- the reaction SiCl2F* → SiClF* + Cl* on Si-terminated C49-TiSi2(021) (axes a < c < b): optB88-vdW//rev-vdW-DF2 (remark: not checked against measurements) energy change of the surface reaction, each species adsorbed on its own -0.46 eV
- elementary step CH₃N* → CH₃* + N* at the Al/Ir-terminated (110) surface of IrAl: optB88-vdW//rev-vdW-DF2 (remark: not checked against measurements) energy change of the surface reaction, each species adsorbed on its own 0.58 eV
- decomposition of adsorbed CCCCC to adsorbed CCC and adsorbed C2 on Al/Co-terminated CoAl(110): optB88-vdW//rev-vdW-DF2 (remark: not checked against measurements; the program warned about an electronic state) energy change of the surface reaction, each species adsorbed on its own 0.07 eV
- the reaction SiClF* → SiF* + Cl* on Ni-terminated δ-Ni2Si(100) (axes b < a < c): optB88-vdW//rev-vdW-DF2 (remark: not checked against measurements) energy change of the surface reaction, each species adsorbed on its own -0.09 eV
- SiH₃SiH₂SiH₂* dissociation to SiH₃SiH₂* + SiH₂* on Mo₃Si(110)-Si: RPBE//rev-vdW-DF2 (remark: not checked against measurements; an adsorbate has partly split) energy change of the surface reaction, each species adsorbed on its own -0.80 eV
- surface reaction between MoCl₅* and BH₂* giving MoCl₄* and BH₂Cl* on molybdenum (111): rev-vdW-DF2 (remark: this method puts whole depositions too far uphill) energy change of the surface reaction, each species adsorbed on its own 0.50 eV
- N₂H₄* dissociation to NH₂NH* + H* at the (101̄1) surface of ruthenium: r²SCAN+rVV10//rev-vdW-DF2 (remark: not checked against measurements) energy change of the surface reaction, each species adsorbed on its own -1.00 eV
- amorphous HfO₂ with an OH coverage of 6.7 nm⁻², etch step *Hf + *OH + HI(g) → *Hf-I + H2O(g) (HI turning OH into H2O), 1.19 nm² surface cell: HSE06-D3(BJ)//r²SCAN+rVV10 (remark: not checked against measurements; one patch of a glass that a learned potential made) overall reaction energy, separated reactants to separated products -0.80 eV, ΔE_rxn (separated reactants → separated products, most favourable site found) -0.87 eV, ΔE from separated reactants to adsorbed products, prior to desorption -1.56 eV, reaction energy of the product desorption step 0.76 eV
- SiCl₃F* -> SiCl₂F* + Cl* on RhSi(011) with the MnP structure, Si-terminated, in the b < a < c setting: optB88-vdW//rev-vdW-DF2 (remark: not checked against measurements) energy change of the surface reaction, each species adsorbed on its own -1.26 eV
- reaction TaI₅* + AlI₃* → AlI₄* + TaI₄* on the Al-terminated Al₃Ta(110) surface: optB88-vdW//rev-vdW-DF2 (remark: this method puts whole depositions too far uphill; a bond is so stretched that an adsorbate may be little more than its pieces) energy change of the surface reaction, each species adsorbed on its own -0.61 eV
- the reaction MoO(NH2)Cl* + H* → MoO(NH2)* + HCl* on Mo/N-terminated β-Mo2N(001): r²SCAN+rVV10//rev-vdW-DF2 (remark: this method puts whole depositions too far uphill) energy change of the surface reaction, each species adsorbed on its own 1.91 eV
- methylated amorphous SiO₂ with 2.8 Si-CH₃/nm² and 1.4 OH/nm² (model of SiOCH), reaction ethanedithiol → C2H5S2* + H* (by S-H scission, opening one of the surface's Si-O bonds; ethanedithiol = 1,2-ethanedithiol), 1.45 nm² supercell: ωB97M-V//r²SCAN+rVV10 with a CCSD(T) cluster correction (remark: not checked against measurements; one patch of a glass that a learned potential made; the slab may have a lower form) reaction energy from the separated reactants to the adsorbed products -0.36 eV